DFT results

We ran r2SCAN on the (10$\bar{1}$0) face of trigonal SrPtSbO$_6$ (P312, no. 149) (outermost layer a half layer of SrO$_2$, subsurface Sb) and found that its work function is 5.60 eV.
We ran r2SCAN on the (011) surface of CaYRh2Zn (Imm2) (ending in half a plane of Zn over Rh and Y) and found that its work function is 3.73 eV.
When the (100) face of monoclinic Sn$_5$Se$_7$ (C2/m, no. 12) (outermost layer Se (out of SnSe), subsurface Sn and Se) is calculated with r2SCAN+rVV10, the work function is 5.33 eV.
When the (001) face of tetragonal SrRhGe$_3$ (I4mm, no. 107) (outermost layer a half layer of Sr, subsurface Rh) is calculated with r2SCAN, the work function is 2.20 eV.
We ran r2SCAN on the (10$\bar{1}$1) face of rhombohedral BaNiCo$_3$O$_8$ (R$\bar{3}$m, no. 166) (outermost layer 2 O, subsurface NiCo) and found that its work function is 6.80 eV.
When the (001) face of tetragonal Fe$_2$MnGa (I4/mmm, no. 139) (outermost layer MnGa, subsurface 2 Fe) is calculated with r2SCAN, the work function is 4.40 eV.
We ran r2SCAN on the (0001) face of hexagonal ThIrAl (P$\bar{6}$2m, no. 189) (outermost layer Th$_3$Ir, subsurface Ir$_2$Al$_3$) and found that its work function is 3.35 eV.
We ran r2SCAN on the (10$\bar{1}$1) face of rhombohedral Sr$_3$Ag$_2$Al$_7$ (R$\bar{3}$m, no. 166) (outermost layer Al, subsurface Sr and Ag) and found that its work function is 2.93 eV.
We ran r2SCAN on the (0001) surface of Mg4PdPt2Ag (R-3m) (ending in half a plane of Ag over Mg) and found that its work function is 3.87 eV.
When the (100) face of tetragonal Pd$_5$ZnP (P4/mmm, no. 123) (outermost layer Pd$_2$Zn, subsurface Pd$_3$P) is calculated with r2SCAN, the work function is 4.45 eV.
When the (001) face of tetragonal Nd$_{10}$Au$_3$As$_8$O$_{10}$ (I4/m, no. 87) (outermost layer 4 Nd, subsurface 10 O) is calculated with r2SCAN, the work function is 3.07 eV.
When the (111) face of cubic MgAg$_2$Zn (Fm$\bar{3}$m, no. 225) (outermost layer Mg, subsurface Ag) is calculated with r2SCAN, the work function is 3.45 eV.
We ran r2SCAN on the (211) surface of Nb6MnRh (Pm-3) (ending in 2 Nb over Nb2MnRh) and found that its work function is 3.93 eV.
When the (111) face of cubic YPd$_2$Sn (Fm$\bar{3}$m, no. 225) (outermost layer Pd, subsurface Sn) is calculated with r2SCAN, the work function is 4.50 eV.
When the (103) face of tetragonal niobium phosphide (I4$_1$md, no. 109) (outermost layer Nb, subsurface NbP) is calculated with r2SCAN, the work function is 3.80 eV.
When the (111) face of cubic Sc$_3$Zn$_3$O (Fd$\bar{3}$m, no. 227) (outermost layer 3 Zn, subsurface 3 Sc) is calculated with r2SCAN, the work function is 3.83 eV.
When the (100) face of orthorhombic YCoGe (Pnma, no. 62) (outermost layer Ge, subsurface Co) is calculated with r2SCAN, the work function is 4.53 eV.
We ran r2SCAN on the (10$\bar{1}$0) face of hexagonal TmCuGe (P6$_3$/mmc, no. 194) (outermost layer CuGe, subsurface 2 Tm) and found that its work function is 4.83 eV.
We ran r2SCAN on the (001) face of orthorhombic Y$_3$Cu$_4$Ge$_4$ (Immm, no. 71) (outermost layer Y, subsurface 2 Cu) and found that its work function is 2.76 eV.
We ran r2SCAN+rVV10 on the (10$\bar{1}$0) face of hexagonal TlBi$_2$ (P6/mmm, no. 191) (outermost layer a half layer of Tl, subsurface Bi) and found that its work function is 3.79 eV.
When the (010) surface of Cu3PSe3S (Cm) (ending in half a plane of CuSe over CuSe) is calculated with r2SCAN, the work function is 5.23 eV.
When the (100) face of L10 MnGa (P4/mmm, no. 123) (outermost layer Ga, subsurface Mn) is calculated with r2SCAN, the work function is 4.25 eV.
We ran r2SCAN on the (110) surface of Sr2PtIrO6 (C2/m) (ending in O over Sr) and found that its work function is 4.32 eV.
We ran r2SCAN on the (001) surface of TaW8Mo3 (C2/m) (ending in W2Mo over W2Mo and W2Mo) and found that its work function is 4.72 eV.